Q: What does scalar-relativistic ωB97M-V give for an isolated pair of neutral La and Hf atoms (lowest electronic state found, classical scattering by the repulsive part of the potential, by centre-of-mass energy) (remark: not checked against measurements)?
A: The transport cross section at 100 eV is 5.65 Å², the transport cross section at 300 eV is 3.68 Å², the transport cross section at 1000 eV is 2.12 Å² and the transport cross section at 3000 eV is 1.20 Å².

Task: estimate the scalar-relativistic CCSD(T) result for a single gas-phase pair of neutral K and As atoms (lowest electronic state found, classical scattering by the repulsive part of the potential, by centre-of-mass energy) (remark: not checked against measurements).
Answer: transport cross section at 100 eV 3.92 Å², transport cross section at 300 eV 2.28 Å² and transport cross section at 1000 eV 1.11 Å²

Q: What does scalar-relativistic PBE0 give for a single gas-phase pair of neutral Mg and Nb atoms (lowest electronic state found, classical scattering by the repulsive part of the potential, by centre-of-mass energy) (remark: not checked against measurements)?
A: The transport cross section at 100 eV is 3.70 Å², the transport cross section at 300 eV is 2.06 Å², the transport cross section at 1000 eV is 0.997 Å² and the transport cross section at 3000 eV is 0.468 Å².

Task: estimate the scalar-relativistic Hartree-Fock result for an isolated pair of neutral Kr atoms (lowest electronic state found, classical scattering by the repulsive part of the potential, by centre-of-mass energy) (remark: the same calculation in r2SCAN missed its lab check on noble gases' repulsion below 80 eV).
Answer: transport cross section at 100 eV 5.27 Å², transport cross section at 300 eV 2.99 Å², transport cross section at 1000 eV 1.51 Å² and transport cross section at 3000 eV 0.791 Å²

Task: estimate the scalar-relativistic MP2 result for a single gas-phase pair of neutral Ne and Ta atoms (lowest electronic state found, classical scattering by the repulsive part of the potential, by centre-of-mass energy) (remark: not checked against measurements).
Answer: transport cross section at 100 eV 3.25 Å², transport cross section at 300 eV 1.93 Å², transport cross section at 1000 eV 1.02 Å² and transport cross section at 3000 eV 0.508 Å²

Q: What does scalar-relativistic CCSD(T) give for a single gas-phase pair of neutral Sn and W atoms (lowest electronic state found, classical scattering by the repulsive part of the potential, by centre-of-mass energy) (remark: not checked against measurements)?
A: The transport cross section at 100 eV is 5.58 Å².

Q: What does scalar-relativistic ωB97M-V give for a single gas-phase pair of neutral W and Os atoms (lowest electronic state found, classical scattering by the repulsive part of the potential, by centre-of-mass energy) (remark: not checked against measurements)?
A: The transport cross section at 100 eV is 5.02 Å², the transport cross section at 300 eV is 3.49 Å², the transport cross section at 1000 eV is 2.15 Å² and the transport cross section at 3000 eV is 1.28 Å².

Q: What does scalar-relativistic CCSD(T) give for a single gas-phase pair of neutral B and Sr atoms (lowest electronic state found, classical scattering by the repulsive part of the potential, by centre-of-mass energy) (remark: not checked against measurements)?
A: The transport cross section at 100 eV is 2.54 Å², the transport cross section at 300 eV is 1.36 Å², the transport cross section at 1000 eV is 0.591 Å² and the transport cross section at 3000 eV is 0.242 Å².